Formula & Symmetry & Case & Functional & Remark & Zr-rich equilibrium activation enthalpy of diffusion via V_Zr, with its most stable site as the zero of energy [eV] & Zr-rich equilibrium activation enthalpy of diffusion via V_N, with its most stable site as the zero of energy [eV] & N-rich equilibrium activation enthalpy of diffusion via V_Zr, with its most stable site as the zero of energy [eV] & N-rich equilibrium activation enthalpy of diffusion via V_N, with its most stable site as the zero of energy [eV] \\
\hline
ZrN & Fm$\bar{3}$m, #225 & aluminum impurity atoms dissolved, element-rich limits at μ$_{i}$ = μ$_{i}$(pure element) or where a vacancy formation energy reaches zero, other compounds neglected & DFT-r2SCAN & this method missed its lab check & 5.93 & 4.97 & 3.72 & 11.62 \\